Simulation summary

intermetallic ZrTaOs(112) slab in No. 74 by r2SCAN meta-GGA => E_surf 2.8 J/m2
TlBrCl in No. 42 by HSEsol => net magnetic moment μ 0.0 μB/atom